At the r²SCAN level, the (100) Fe<sub>8</sub>Co<sub>2</sub>Ga surface (space group C2/m, #12) shows a workfunction of 4.40 eV.